Computed values

r2SCAN run on amorphous InGaZnO4 of low density (5.24 g/cm³), Zn atom (neighbours O at 1.95, 1.96 and 1.97 Å; nearest metal Zn at 2.79 Å; 2.14 Å from the defect) at an O vacancy with one H 3.8 Å away (charge 0; as H on metal; the missing O was bonded to 1 In and 2 Zn; the metals nearest to the vacant site are Zn at 1.8 Å, In at 1.9 Å, Zn at 2.1 Å, Zn at 2.5 Å and Zn at 3.2 Å) (remark: a learned potential made the glass; this form is never the stable one in HSE06) finished: s-channel spin population in the atom's projector augmented-wave sphere = 0.008 electrons, p-electron spin moment of the atom within its PAW sphere = 0.016 electrons, net spin of d character in the atom's projector augmented-wave sphere = 0.012 electrons